Relaxed structures from a DFT study of a free-standing 0.81 nm diameter [111] nanowire of OsAl (Pm-3m); 20 atoms per repeat

They can include metastable forms, forms that only their symmetry keeps from distorting, and reference structures, such as a clean host or a free molecule. Many lattices were held, and may come from another functional.

A wire (10 Al and 10 Os atoms), relaxed in PBEsol:
20
Lattice="5.192 0 0 0 18.3 0 0 -9.15 15.8483" pbc="T F F"
Al 3.106 6.507 4.534
Os 0.533 6.33 4.841
Al 1.982 3.89 4.862
Os 4.522 4.121 5.116
Al 3.371 2.351 6.833
Os 0.755 2.693 6.92
Al 0.763 5.147 6.92
Os 3.272 5.146 6.922
Os 4.524 7.223 6.881
Al 1.983 7.559 6.951
Al 2.036 4.071 8.808
Os 4.571 4.071 8.809
Al 4.737 1.345 8.91
Os 2.127 1.65 9.023
Os 0.759 6.399 9.03
Al 3.375 6.648 9.28
Os 0.826 3.006 10.679
Al 3.485 2.845 10.961
Os 2.131 5.121 10.999
Al 4.741 5.376 11.204

A wire (10 Al and 10 Os atoms), relaxed in PBEsol:
20
Lattice="5.192 0 0 0 18.3 0 0 -9.15 15.8483" pbc="T F F"
Al 3.086 6.52 4.556
Al 1.857 3.955 4.805
Os 0.502 6.339 4.869
Os 4.404 4.166 5.081
Al 3.462 2.303 6.612
Os 0.866 2.682 6.831
Os 3.015 5.144 6.939
Os 4.404 7.242 6.857
Al 1.857 7.587 6.902
Al 0.429 5.127 6.967
Al 5.065 1.563 8.947
Al 1.301 4.022 8.881
Os 3.907 4.006 8.909
Os 2.518 1.908 8.991
Os 0.866 6.468 9.017
Al 3.461 6.847 9.236
Os 2.518 4.984 10.767
Os 1.228 2.811 10.98
Al 5.065 5.195 11.044
Al 3.837 2.63 11.292

A wire (10 Al and 10 Os atoms, spin-polarized), relaxed in r2SCAN:
20
Lattice="5.192 0 0 0 18.3 0 0 -9.15 15.8483" pbc="T F F"
Al 3.163 6.517 4.516
Al 1.973 3.911 4.865
Os 0.58 6.323 4.856
Os 4.515 4.113 5.109
Al 3.384 2.364 6.832
Os 0.767 2.679 6.885
Al 0.685 5.133 6.944
Os 3.219 5.156 6.904
Os 4.514 7.231 6.885
Al 1.972 7.545 6.934
Al 1.924 4.078 8.798
Os 4.462 4.055 8.836
Al 4.767 1.397 8.91
Os 2.163 1.684 9.028
Os 0.767 6.436 9.024
Al 3.383 6.642 9.269
Os 0.901 2.946 10.784
Al 3.531 2.84 10.97
Os 2.163 5.1 10.974
Al 4.766 5.348 11.16
